At the r2SCAN with a full core hole level, an O atom (neighbours Ga at 1.85 Å (which has 5 O), Ga at 1.86 Å (4 O), Zn at 1.90 Å (4 O)) in amorphous In-Ga-Zn-O (In:Ga:Zn = 1:2:1) (melt-quench model no. 4, without defects, 1 eV smearing, energy calibration from the experimental ZnO peak position) (remark: such values missed their lab check; a learned potential made the glass) shows an oxygen K-edge photoabsorption onset (defined by σ reaching 0.25 Mb) of 532.78 eV, a centroid energy of the O K-edge absorption spectrum between 528 and 548 eV of 539.11 eV, a location of the 1st of 2 maxima in the O K-edge absorption cross-section of 535.2 eV and an E_peak (O K-edge XAS, 2nd of 2 peaks) of 540.5 eV.
At the ωB97M-V/SMD//B3LYP-D4 level, the breaking of the silicon-silicon bond in SiH2(SiH3)-SiH3 (a molecular model of silicon) by the F⁻ ion in water (1 further explicit water, etchant at 1 mol/L, associative path) (remark: this method missed its lab check; rough, as its top isn't a saddle; with so few waters the separated reactants lie too high, so the etchant seems too reactive) shows an effective activation Gibbs energy at 25 °C (maximum rise above the lowest preceding minimum, reactants included) of 57.0 kJ/mol, a common logarithm of the transition-state theory (TST) rate per bond per second in 1 molar etchant at 25 °C of 2.8 and a log_10 of the second-order transition-state theory rate constant per bond in M⁻¹ s⁻¹ (25 °C, dilute limit) of 2.8.
According to LAK on r2SCAN geometries, a Zn atom (bonded to 4 O; 3.91 Å from the defect) at an O vacancy (charge 0; the missing O was bonded to 3 Ga; nearest metals Ga at 1.5 Å, Ga at 1.7 Å, Ga at 2.3 Å, Ga at 3.1 Å and Zn at 3.1 Å) in amorphous In-Ga-Zn-O (In:Ga:Zn = 1:4:1) (remark: such values missed their lab check; a learned potential made the glass) has a ⁶⁷Zn C_Q of 46.3 MHz.
At the r2SCAN level, Ga on Ba's site in tetragonal BaTiO3 (P4mm) (remark: the perfect host is probably unstable at 0 K; this charge state isn't settled) shows a Bader charge on Ga for defect charge state q = +1 of 1.89 e and a Bader charge on Ga for defect charge state q = -1 of 0.78 e.
According to HSE06 on r2SCAN geometries, a Ga atom (bonded to 4 O; 3.35 Å from the defect) at an O vacancy holding two H (charge +2; as one H on metal and a hydroxyl; the missing O was bonded to 3 In and 1 Ga; nearest metals In at 2.1 Å, In at 2.2 Å, Ga at 2.3 Å, In at 2.4 Å and Ga at 3.4 Å) in amorphous InGaZnO4 (remark: such values missed their lab check; a learned potential made the glass; the sign means little, as η is near 1) has a quadrupole interaction constant C_Q of the ⁷¹Ga nucleus of 14.4 MHz.
According to r2SCAN on r2SCAN+rVV10 geometries, intact adsorbed thiophene on clean Si(100)-p(2×2) surface with asymmetric dimers (coverage = 0.85/nm2) has a vacuum level (VL) shift due to the adsorbate, referenced to the adsorbate-free surface of -0.44 eV.
At the transition-state theory on r2SCAN+rVV10 level, the reaction C4H11O3Si* + H* → Si(nBu)(OH)3 at a full inhibitor layer of butyltrihydroxysilane (bound by Si(nBu)(OH)3 + OH* → SiC4H11O3* + H2O; 3.6 per nm²) on amorphous Al2O3 surface with an OH density of 7.2 nm⁻² (1.11 nm² of surface per supercell) (remark: this method missed its lab check on layers' densities and losses; one patch of a glass that a learned potential made; the slab has a lower form; with estimated vibrations) shows a log10(net TOF / s⁻¹) at 150 °C, without competing reactions of -11.9, a log10(net TOF / s⁻¹) at 250 °C, without competing reactions of -6.0, a log10(net TOF / s⁻¹) at 350 °C, without competing reactions of -1.9 and a log10(net TOF / s⁻¹) at 450 °C, without competing reactions of 0.9.
According to transition-state theory on r2SCAN+rVV10, one triplet O2 molecule in hydrogen-free a-SiOC containing 9 at.% carbon (Si42C10O64 cell) (bottleneck site of one cell, centred 2.35 Å from the nearest atom of the original gas-free glass, encircled by 10 Si, 1 C and 9 O ring atoms, nearest contact oxygen to oxygen at 2.49 Å) (remark: not checked against measurements; the glass is a bond-switching model; the search can miss sites where the gas takes an electron or reacts; uncertain by an order of magnitude or more; a real film may be far more permeable) has a base-10 logarithm of the gas permeability of that cell in mol/(m·s·Pa) at 25 °C in the dilute limit of -21.1, a base-10 logarithm of the gas permeability of that cell in mol/(m·s·Pa) at 200 °C in the dilute limit of -18.9, a base-10 logarithm of the gas permeability of that cell in mol/(m·s·Pa) at 400 °C in the dilute limit of -17.7 and a base-10 logarithm of the gas permeability of that cell in mol/(m·s·Pa) at 900 °C in the dilute limit of -16.3.
At the r2SCAN level, Al occupying Sc sites at the coincidence-lattice interface of Al3Sc(111) against Ti-terminated TiN(111) (Γ = 1/0.87 nm⁻² (antisite atoms), 1:4 surface-cell registry, azimuthal rotation 0°, TiN strained -3.4% and -3.4%) (remark: not checked against measurements; an idealized interface, with no sites tried inside the TiN; the conductor would break within itself first) shows a free-surface segregation energy from a substitutional site in bulk Al3Sc (negative if bound) (antisite atom on the TiN fracture surface) of -0.08 eV.
According to HSE06 ΔSCF on r2SCAN geometries, a pair made of C replacing O and a H interstitial defect (C_O–H_i) in monoclinic hafnium dioxide (P2_1/c) (charge +1, on the O site with 3 Hf at 2.04 to 2.14 Å, atom: Hf with 6 O at 2.07 to 2.21 Å and 1 C at 2.18 Å, 2.2 Å from the defect) (remark: such values missed their lab check, which had only other elements; the frozen core may make Hf's shifts 10 to 20% too large) has a Hf 4f core-level shift relative to the perfect crystal of -0.39 eV.
At the r2SCAN + spin-orbit coupling + Boltzmann transport with a constant mean free path level, zirconium dodecaboride (ZrB12) (Fm-3m) (r2SCAN lattice parameters and atomic positions) (remark: not checked against measurements) shows a transverse ordinary magnetoresistance Δρ/ρ_0 (three-axis mean, B × mean free path = 100 T·nm) of 0.26 %, a transverse ordinary magnetoresistance Δρ/ρ_0 (three-axis mean, B × mean free path = 1000 T·nm) of 12 %, a longitudinal orbital magnetoresistance Δρ/ρ at Bℓ = 100 T nm, averaged over three axes of 0.13 % and a longitudinal orbital magnetoresistance Δρ/ρ at Bℓ = 1000 T nm, averaged over three axes of 5.3 %.
At the ωB97M-V//ωB97X-D3(BJ) level, the gas-phase dissociation SnMe3(OCH2CF3)⁺ → SnMe3 + OCH2CF3⁺ (rearranged) (remark: not checked against measurements) shows a ΔE of dissociation at 0 K of 2.68 eV.
At the r2SCAN with semicore states level, a Ga atom (bonded to 4 O at 1.85 to 1.90 Å) (the lower in coupling of 2 such) in Ga2O3 with an amorphous structure (melt-quench model no. 2, without defects) (remark: such values missed their lab check; a learned potential made the glass) shows a quadrupole interaction constant C_Q of the ⁷¹Ga nucleus of 17.4 MHz.
At the HSE06 level, As replacing Si (As_Si) in β-trisilicon tetranitride (P6_3/m) (charge 0, spin 1/2, about Cs symmetry, nucleus: Si with 4 N at 1.73 Å, 3.13 Å from the atom with the most spin) (remark: this charge is never the stable one; the isotropic part lacks core polarization) shows an eigenvalue of A(²⁹Si) closest to zero of -16.1 MHz, an intermediate-magnitude principal value of the ²⁹Si hyperfine tensor of -16.2 MHz and a largest-magnitude principal component of A(²⁹Si) of -20.7 MHz.
At the ωB97X-D3(BJ) level, the gas-phase reaction Ru(chd)(CO)2 + SiF(OH)(OSiH3)2 → RuH(OSiF(OSiH3)2)(chd)(CO)2 (second reactant: a molecular model of a silanol beside a fluoride; surface modeled: silica; chd: 1,3-cyclohexadiene) shows a Hirshfeld stockholder charge of the first reactant's ruthenium atom of 0.30 e, a d(H–O) of the reacting bond in the second reactant of 0.96 Å and a Mayer's bond order for the reacting hydrogen-oxygen bond in the second-listed reactant of 0.93.
At the binary-encounter-Bethe (BEB) theory on Hartree-Fock orbitals with an ωB97M-V threshold level, gaseous RuCp(CO)2 (name: dicarbonyl(cyclopentadienyl)ruthenium) (remark: not checked against measurements; Hartree-Fock's electronic state may differ from DFT's) shows a maximum total electron-impact ionization cross section of 20.3 Å² and an incident electron energy at maximum ionization cross section of 82 eV.
At the LAK level, intermetallic ZrBe2 (P6/mmm) (r2SCAN lattice parameters and atomic positions) (remark: the lattice has imaginary phonons at 295 K in one or more functionals) shows a G/A (ballistic) across (0001) of 0.925 ×10¹⁵ S/m², a G/A (ballistic) across (10-10) of 0.666 ×10¹⁵ S/m², a G/A (ballistic) across (11-20) of 0.680 ×10¹⁵ S/m² and a G/A (ballistic) across (10-11) of 0.841 ×10¹⁵ S/m².
At the transition-state theory on r2SCAN+rVV10 level, the reaction MoO2Cl2 → MoOCl2* + O* at a full inhibitor layer of acetic acid (bound by AcOH → C2H3O2* + ½ H2; 7.4 per nm²) on bare tungsten(110) (surface cell area 1.48 nm², p = 10 Pa) (remark: not checked against measurements; from a constrained structure, not a true saddle; the adsorbed precursor is ionized, so this holds only at about one per cell; the inhibitors move aside, over an unknown barrier; the product can fall back, so it assumes a further step that takes 1 s; the top may be a constrained point on the way into the layer; with estimated vibrations) shows a log10(net TOF / s⁻¹) at 250 °C, without competing reactions of -20.1, a log10(net TOF / s⁻¹) at 400 °C, without competing reactions of -18.8 and a log10(net TOF / s⁻¹) at 550 °C, without competing reactions of -17.9.
According to ωB97M-V//ωB97X-D3(BJ), the reaction Mo(CO)(PH3)(g) + e⁻ → Mo(PH3)⁻(g) + CO(g) (remark: not checked against measurements; a ground state's spin is unsure; the neutral has a lower form) has a thermodynamic energy threshold E_thr at 0 K of 0.78 eV.
At the B2GP-PLYP-D3(BJ)//ωB97X-D3(BJ) level, gaseous CoCp(PH3) (name: (cyclopentadienyl)(phosphine)cobalt) (remark: not checked against measurements; spin-contaminated; an electronic state is unsure) shows an AEA of -0.49 eV and a VDE of the anion of -0.16 eV.
At the r2SCAN on r2SCAN+rVV10 geometries level, an O atom (in O2S; bonded to S) of reacted SO2 (inserted into a surface Si-O bond) on OH-terminated amorphous SiO2 (4.1 OH nm⁻²) (coverage = 0.69/nm2) (remark: one small patch, and a learned potential made the glass; the surface is metastable, as it has a lower form; other products may be lower) shows a Bader atomic charge q(O) in the electronic ground state of -1.29 e, an O Bader charge (core-hole state, incl. hole charge) of -0.72 e and a number of electrons gained by the adsorbate on core-hole formation from Bader analysis, which overestimates the charge transfer of 0.25.
According to B3LYP-D4/C-PCM, the third transition state in the aqueous cleavage of the Si-N bond of Si(NHSiH3)3-NH2 (a cluster model of silicon nitride) by HF with H3PO4 (3 further explicit waters, etchant at 1 mol/L, its parts already together, associative path; at this point: Si-F forms and 2 H transfers) has a Si–N(leaving group) distance of 1.965 Å, an imaginary frequency magnitude of 36 1/cm, a silicon–fluorine separation along the forming bond of 2.585 Å and an angle between the forming bond and the leaving-group bond of 80 degrees.
According to r2SCAN with HSE06 band edges + a polaron self-interaction correction, a Zn interstitial defect (Zn_i) in fluorite cerium(IV) oxide (remark: r2SCAN misplaces the host's 4f levels; a lower state may be missing; the host's gap may be too narrow) has a (+2/+1) double donor level above the valence band of 3.21 eV and a (+2/+1) double donor level below the conduction band of 0.42 eV.
At the optB88-vdW//rev-vdW-DF2 level, SiCl/Cu(111) (slab area 0.9 × 10⁻¹⁴ cm² per cell) shows an average formation energy per adsorbate at a coverage of 1.1 nm⁻², relative to gas-phase SiH4, HCl and H2 of -0.98 eV, an average formation energy per adsorbate at a coverage of 3.3 nm⁻², relative to gas-phase SiH4, HCl and H2 of -1.24 eV, an average formation energy per adsorbate at a coverage of 4.4 nm⁻², relative to gas-phase SiH4, HCl and H2 of -1.27 eV, an average formation energy per adsorbate at a coverage of 5.5 nm⁻², relative to gas-phase SiH4, HCl and H2 of -1.28 eV, an average formation energy per adsorbate at a coverage of 6.7 nm⁻², relative to gas-phase SiH4, HCl and H2 of -1.25 eV and an average formation energy per adsorbate at a coverage of 10.0 nm⁻², relative to gas-phase SiH4, HCl and H2 of -1.04 eV.
At the r2SCAN with HSE06 band edges level, C on In's site in InAl7N8 (Cm) (an ordered alloy) (remark: a charge may not be stable; this method missed its lab check on levels) shows a zero-phonon line (ZPL) for hole capture at q = 0 of 3.80 eV, a Franck-Condon shift d_FC for capture of a hole by a center of charge 0 of 1.24 eV, a mean phonon energy ħω for hole capture at q = 0 of 68 meV, a lower bound to the Huang-Rhys S factor for hole capture at a centre in charge state 0 of 18.1, a classical nonradiative hole-trapping barrier (defect charge 0 before capture) of 1.33 eV and a free-to-bound emission linewidth at 300 K (hole capture in charge state 0) of 0.73 eV.
At the optB88-vdW//PBE0-D3(BJ) level, the gas-phase reaction CH3CH(CH3)CH3 → CH3C(CH2)CH3 + H2 (remark: not checked against measurements) shows a molar enthalpy of reaction at 298 K of 103.7 kJ/mol.
At the rev-vdW-DF2 level, the reaction AlH(CH3)2* + Ti(CH3)Cl3* → AlH(CH3)2Cl* + Ti(CH3)Cl2* on Al-terminated γ-TiAl(110) shows a Ti-Cl bond length in the transition state (breaking bond) of 3.65 Å, a forming Al-Cl bond distance at the TS of 2.98 Å, a transition-state imaginary-mode wavenumber with immobile slab atoms, sign dropped of 55 1/cm, a net Bader charge of the adsorbate at the transition state of -2.36 e and a ZPE correction to E_a,fwd of 0.01 eV.
According to ωB97M-V//ωB97X-D3(BJ), gaseous Co(HCOO)(CO)3 has a ground-state spin degeneracy 2S+1 of 3.
At the CCSD(T)//ωB97X-D3(BJ) level, the gas-phase dissociative ionization e⁻ + GaFBr2 → GaFBr + Br⁺ + 2 e⁻ (remark: not checked against measurements) shows a thermodynamic energy threshold E_thr at 0 K of 15.23 eV.
According to CCSD(T)//PBE0-D3(BJ), the gas-phase reaction AlCl2(NHtBu) → AlCl2 + NHtBu (remark: not checked against measurements) has an enthalpy of bond dissociation at 298 K of 421.3 kJ/mol.
At the r2SCAN + Landauer transport level, Σ5 (310)[001] symmetric tilt grain boundary of Cu3Au-type Al3Sc with substitutional Al on Sc sites (areal solute density 1.89 atoms/nm²) (remark: this method missed its lab check on pure metals' clean boundaries; may not be converged) shows a Δγ_GB (specific resistance change from the clean GB) of -0.12 fΩ m², a specific resistance of 1.68 fΩ m², a mean reflection coefficient for electrons of 49.2 % and a Landauer conductance per unit area of 0.2937 ×10¹⁵ S/m².
At the PBEsol level, monoclinic ZrO2, space group P21/c, with Si substituted on 6.25% of the cation sublattice (coherent with the (111) plane of the polar phase at 0% biaxial strain, in its own most stable orientation, one SQS supercell (Zr30Si2O64)) (remark: not checked against measurements; the monoclinic phase is strongly distorted) shows a total energy difference with respect to the Pca2_1 ferroelectric film of 15.8 meV per formula unit.